DFT results

Q: What does r2SCAN+rVV10 give for a surface Pt atom (bonded to H and 9 Pt, and to Si of the adsorbate; 0.1 Å above the adsorbate-free surface's top heavy atom; one of 3 alike) beside reacted Si2H6 (split into 2 × SiH (on Pt) and 4 × H (on Pt)) on clean Pt(111) (adsorption density 0.94 nm⁻²) (remark: other products may be lower)?
A: The d_Pt-H is 1.84 Å, the minimum Pt–Pt bond length is 2.74 Å, the maximum Pt–Pt bond length is 2.88 Å and the distance from surface Pt to the bonded Si atom of the adsorbate is 2.27 Å.